DFT results

Fd-3m Si with [O_Si] = 1.5×10²¹ cm⁻³ (3.12% of lattice sites), periodic array of neutral dopants, at the undoped r2SCAN lattice, site symmetry mm2 by r²SCAN (remark: not checked against measurements; the host is distorted throughout the cell) → mean nearest-neighbour distance of oxygen 2.370 angstrom, min. NN distance of O 1.689 angstrom, largest first-shell O–neighbor separation 3.052 angstrom, magnitude of the O off-centring from the lattice site 1.09 angstrom, mean radius R1 of the replaced atom's first coordination shell in the dopant-free host 2.357 angstrom, calculated shift in band-gap energy when only the dopants' lattice strain is included -0.035 eV